Simulation summary

Q: What does HSE06 on r2SCAN geometries give for a Zn atom (bonded to 4 O; 2.42 Å from the defect) at interstitial H (charge +1; as a hydroxyl; nearest metals Zn at 2.2 Å, Ga at 2.3 Å, Zn at 2.4 Å, Zn at 2.6 Å and Ga at 2.6 Å) in Ga-Zn-O in the amorphous phase (Ga:Zn at. ratio 1:1) (remark: such values missed their lab check; a learned potential made the glass)?
A: The ⁶⁷Zn quadrupolar coupling constant C_Q is 18.0 MHz.

Q: What does r2SCAN give for a Zn atom (bonded to 4 O; 3.30 Å from the defect) at an O vacancy with one H 3.4 Å away (charge +1; as H on metal; the missing O was bonded to 2 Ga and 1 Zn; the metals nearest to the vacant site are Ga at 1.7 Å, Ga at 2.0 Å, Zn at 2.1 Å, Ga at 3.3 Å and Zn at 3.4 Å) in Ga-Zn-O in the amorphous phase (Ga:Zn at. ratio 2:1) (remark: such values missed their lab check; a learned potential made the glass)?
A: The ⁶⁷Zn quadrupolar coupling constant C_Q is 15.5 MHz and the asymmetry ηQ of the quadrupole coupling tensor is 0.29.

Q: What does LAK on r2SCAN geometries give for a Zn atom (bonded to 4 O; 3.51 Å from the defect) at an O vacancy (charge +2; the missing O was bonded to 1 In and 3 Zn; nearest metals Zn at 2.0 Å, Zn at 2.2 Å, Zn at 2.5 Å, In at 2.6 Å and In at 3.3 Å) in In-Zn-O in the amorphous phase (In:Zn at. ratio 1:5) (remark: such values missed their lab check; a learned potential made the glass)?
A: The ⁶⁷Zn quadrupolar coupling constant C_Q is 36.4 MHz.

Task: estimate the HSE06 on r2SCAN geometries result for a Zn atom (bonded to 4 O; 3.59 Å from the defect) at interstitial H (charge -1; as a hydroxyl; nearest metals In at 2.4 Å, Ga at 2.5 Å, In at 2.5 Å, In at 2.6 Å and Zn at 2.7 Å) in amorphous In-Ga-Zn oxide (In:Ga:Zn = 4:1:1) (remark: such values missed their lab check; a learned potential made the glass; it may ionize in a larger cell; metals trap two of the electrons, and in HSE06 such forms are almost never as stable as charge +1; includes a lasting rearrangement of the glass).
Answer: ⁶⁷Zn quadrupolar coupling constant C_Q 8.3 MHz

Q: What does LAK on r2SCAN geometries give for a Zn atom (bonded to 4 O; 3.99 Å from the defect) at an O vacancy holding one H (charge -1; as H on metal; the missing O was bonded to 1 In and 3 Zn; nearest metals In at 1.5 Å, Zn at 1.8 Å, Zn at 1.9 Å, Zn at 2.2 Å and In at 3.3 Å) in In-Zn-O in the amorphous phase (In:Zn at. ratio 1:3) (remark: such values missed their lab check; a learned potential made the glass; it may ionize in a larger cell; metals trap two of the electrons, and in HSE06 such forms are almost never as stable as charge +1)?
A: The ⁶⁷Zn quadrupolar coupling constant C_Q is 19.6 MHz.

Q: What does r2SCAN give for a Zn atom (bonded to 4 O at 1.89 to 2.04 Å) in non-crystalline In–Ga–Zn oxide with [In]:[Ga]:[Zn] = 2:1:3 (defect-free, quenched sample 3) (remark: such values missed their lab check; a learned potential made the glass)?
A: The ⁶⁷Zn quadrupolar coupling constant C_Q is 20.6 MHz and the asymmetry ηQ of the quadrupole coupling tensor is 0.75.

Task: estimate the r2SCAN result for a Zn atom (bonded to 4 O at 1.89 to 2.09 Å) in In-Zn-O in the amorphous phase (In:Zn at. ratio 1:1) (defect-free, quenched sample 7) (remark: such values missed their lab check; a learned potential made the glass).
Answer: ⁶⁷Zn quadrupolar coupling constant C_Q 28.0 MHz and asymmetry ηQ of the quadrupole coupling tensor 0.78

Task: estimate the HSE06 on r2SCAN geometries result for a Zn atom (bonded to 4 O; 3.18 Å from the defect) at interstitial H (charge -1; as H on metal; nearest metals Zn at 1.6 Å, Zn at 1.7 Å, Zn at 2.8 Å, Zn at 3.1 Å and Zn at 3.2 Å) in Ga-Zn-O in the amorphous phase (Ga:Zn at. ratio 1:5) (remark: such values missed their lab check; a learned potential made the glass; usually not the lowest form at this charge; includes a lasting rearrangement of the glass).
Answer: ⁶⁷Zn quadrupolar coupling constant C_Q -21.1 MHz

Task: estimate the HSE06 on r2SCAN geometries result for a Zn atom (with a share of the trapped electrons; neighbours O at 1.93, 1.99 and 2.15 Å; nearest metal Zn at 2.36 Å; 2.96 Å from the defect) at interstitial H (charge -1; as a hydroxyl; nearest metals Zn at 2.2 Å, Zn at 2.5 Å, Zn at 2.6 Å, In at 2.8 Å and In at 2.9 Å) in amorphous In-Zn oxide (In:Zn = 1:2) (remark: such values missed their lab check; a learned potential made the glass; it may ionize in a larger cell; metals trap two of the electrons, and in HSE06 such forms are almost never as stable as charge +1).
Answer: ⁶⁷Zn quadrupolar coupling constant C_Q 24.5 MHz and asymmetry ηQ of the quadrupole coupling tensor 0.50

Task: estimate the HSE06 on r2SCAN geometries result for a Zn atom (bonded to 4 O; 2.78 Å from the defect) at an O vacancy holding two H (charge +2; as one H on metal and a hydroxyl; the missing O was bonded to 2 In and 1 Zn; nearest metals In at 1.8 Å, Zn at 2.5 Å, Zn at 2.7 Å, In at 2.8 Å and Zn at 3.2 Å) in non-crystalline In–Ga–Zn oxide with [In]:[Ga]:[Zn] = 2:1:2 (remark: such values missed their lab check; a learned potential made the glass; the structure isn't a minimum in HSE06; includes a lasting rearrangement of the glass; the sign means little, as η is near 1).
Answer: ⁶⁷Zn quadrupolar coupling constant C_Q -12.5 MHz

Q: What does LAK on r2SCAN geometries give for a Zn atom (bonded to 4 O; 3.84 Å from the defect) at an O vacancy with one H 2.2 Å away (charge -1; as H on metal; the missing O was bonded to 2 Ga and 1 Zn; the metals nearest to the vacant site are Ga at 1.6 Å, Ga at 1.6 Å, Zn at 2.1 Å, Ga at 3.2 Å and Zn at 3.4 Å) in a-InGaZnO₄ (cooling rate 3 K/ps) (remark: such values missed their lab check; a learned potential made the glass; metals trap two of the electrons, and in HSE06 such forms are almost never as stable as charge +1)?
A: The ⁶⁷Zn quadrupolar coupling constant C_Q is -22.5 MHz.

Task: estimate the r2SCAN result for a Zn atom (bonded to 4 O and 1 H; to 4 O without the defect; 2.06 Å from the defect) at interstitial H (charge -1; as H on metal; nearest metals Zn at 1.9 Å, In at 2.0 Å, Zn at 2.1 Å, Zn at 2.8 Å and In at 3.3 Å) in In-Zn-O in the amorphous phase (In:Zn at. ratio 2:1) (remark: such values missed their lab check; a learned potential made the glass; usually not the lowest form at this charge).
Answer: ⁶⁷Zn quadrupolar coupling constant C_Q -11.1 MHz and asymmetry ηQ of the quadrupole coupling tensor 0.82

Q: What does HSE06 on r2SCAN geometries give for a Zn atom (with a share of the trapped electrons; neighbours O at 2.00, 2.04 and 2.09 Å; nearest metal Ga at 2.37 Å; 5.36 Å from the defect) at an O vacancy holding one H (charge -1; as H on metal; the missing O was bonded to 2 Ga and 2 Zn; nearest metals Zn at 1.8 Å, Zn at 2.2 Å, Ga at 2.7 Å, Ga at 3.1 Å and Ga at 3.4 Å) in non-crystalline In–Ga–Zn oxide with [In]:[Ga]:[Zn] = 1:3:6 (remark: such values missed their lab check; a learned potential made the glass; it may ionize in a larger cell; metals trap two of the electrons, and in HSE06 such forms are almost never as stable as charge +1)?
A: The ⁶⁷Zn quadrupolar coupling constant C_Q is 31.4 MHz and the asymmetry ηQ of the quadrupole coupling tensor is 0.57.

Task: estimate the HSE06 on r2SCAN geometries result for a Zn atom (bonded to 5 O; to 4 O without the defect; 3.89 Å from the defect) at interstitial H (charge -1; as a hydroxyl; nearest metals Zn at 2.5 Å, Zn at 2.5 Å, Zn at 2.5 Å, Zn at 2.8 Å and Ga at 3.2 Å) in non-crystalline In–Ga–Zn oxide with [In]:[Ga]:[Zn] = 1:1:4 (remark: such values missed their lab check; a learned potential made the glass; it may ionize in a larger cell; metals trap two of the electrons, and in HSE06 such forms are almost never as stable as charge +1).
Answer: ⁶⁷Zn quadrupolar coupling constant C_Q -16.7 MHz

Task: estimate the r2SCAN result for a Zn atom (bonded to 4 O at 1.91 to 2.03 Å) in Ga-Zn-O in the amorphous phase (Ga:Zn at. ratio 1:2) (defect-free, quenched sample 7) (remark: such values missed their lab check; a learned potential made the glass; the sign means little, as η is near 1).
Answer: ⁶⁷Zn quadrupolar coupling constant C_Q 20.8 MHz and asymmetry ηQ of the quadrupole coupling tensor 0.91

Q: What does HSE06 on r2SCAN geometries give for a Zn atom (neighbours O at 1.90, 1.97 and 2.02 Å; H at 1.64 Å; nearest metal Zn at 2.72 Å; 1.64 Å from the defect) at an O vacancy with one H 2.3 Å away (charge -1; as H on metal; the missing O was bonded to 1 In, 1 Ga and 1 Zn; the metals nearest to the vacant site are Ga at 1.6 Å, In at 1.8 Å, Zn at 2.6 Å, Zn at 2.9 Å and Ga at 3.4 Å) in amorphous In-Ga-Zn oxide (In:Ga:Zn = 2:1:1) (remark: such values missed their lab check; a learned potential made the glass; metals trap two of the electrons, and in HSE06 such forms are almost never as stable as charge +1; the sign means little, as η is near 1)?
A: The ⁶⁷Zn quadrupolar coupling constant C_Q is -20.0 MHz and the asymmetry ηQ of the quadrupole coupling tensor is 0.88.

Q: What does HSE06 on r2SCAN geometries give for a Zn atom (neighbours O at 1.88, 1.89 and 1.95 Å; nearest metal In at 2.95 Å; 2.12 Å from the defect) at an O vacancy (charge +2; the missing O was bonded to 1 Ga and 3 Zn; nearest metals Zn at 2.1 Å, Zn at 2.3 Å, Ga at 2.9 Å, Zn at 2.9 Å and Zn at 3.4 Å) in non-crystalline In–Ga–Zn oxide with [In]:[Ga]:[Zn] = 1:1:2 (remark: such values missed their lab check; a learned potential made the glass)?
A: The ⁶⁷Zn quadrupolar coupling constant C_Q is 50.2 MHz and the asymmetry ηQ of the quadrupole coupling tensor is 0.46.